Formula; Symmetry; Case; Functional; Remark; Result
FePt2Au; #166; (11-20) facet, film thickness 5.5 Å; DFT-PBEsol; -; net magnetic moment 0.94 μB per atom
CdZnO2; #33; (010) facet, film thickness 6.9 Å; HSEsol; -; calculated band gap 2.23 eV
Sn3ZnO4; #38; freestanding sheet, 3 layers thick; BEEF-vdW; -; hole mass (harmonic mean over directions) 0.904 m_e
RhCu2Al3; P4/mmm; -; DFT-HSE06; doubtful: it includes the strain energy of another functional's geometry; formation energy -0.58 eV per atom
Nb8Pt; -; (110) thin film, roughly 14 Å in thickness, outermost Nb sites occupied by Ti; DFT-r2SCAN; -; work function 4.44 eV
BaGeP2; #122; (110) facet, film thickness 20.3 Å; HISS; -; ionization potential 4.24 eV
Co3Pd; #194; -; DFT-PBEsol; -; "elastic constant C13 136.6 GPa; elastic constant C33 426.7 GPa; elastic constant C44 99.35 GPa; largest spin moment on one atom 1.798 μB; Poisson's ratio (Hill average) 0.312; longitudinal speed of sound in a polycrystal 5.894 km/s"
PbAl2ZrO6; #164; (11-20) facet, film thickness 3.4 Å; DFT-r2SCAN; -; surface energy 0.43 J/m²
Ta2Co3Si; #194; Ga substitutional on Si, substitution level 1/6; DFT-PBEsol; -; substitution energy 1.35 eV
Hf2Fe12P7; P-6; Zr substituting for Hf (18-fold site), 1 in 4; BEEF-vdW; -; "density of states within about 0.4 eV of the Fermi level 0.778 states/eV per atom; spin polarisation near the Fermi level 7.98 %; net spin moment of the cell 1.874 μB; largest spin moment on one atom 0.917 μB"
ilmenite-type SnTiO3; R-3; sheet, 1 layer; rVV10; -; formation energy -2.47 eV per atom
Ag3Cu; P4/nmm; (100) surface, 4.3 Å film; DFT-PBEsol; -; density of states within about 0.2 eV of the Fermi level 0.287 states/eV per atom
NbW3Mo2C3; P3m1; Mn substituting for Nb, 1 in 4; mBEEF; doubtful: it includes the strain energy of another functional's geometry; substitution energy 1.85 eV
MgZr2Ti; #123; neutral antisite Zr on the Ti sublattice, 36-atom supercell; DFT-HSE06; -; density of states within about 0.4 eV of the Fermi level 0.656 states/eV per atom
hexagonal beta-CuCNS; -; Be substitutional on Cu, substitution level 1/8; DFT-r2SCAN; doubtful: the moment doesn't fit the electron count, so bands are partly filled on this k-mesh; "net spin moment of the cell 0.628 μB; largest spin moment on one atom 0.062 μB"
half-Heusler HfRhAs; F-43m; (110) surface, 12.7 Å film; DFT-PBEsol; -; surface energy 1.94 J/m²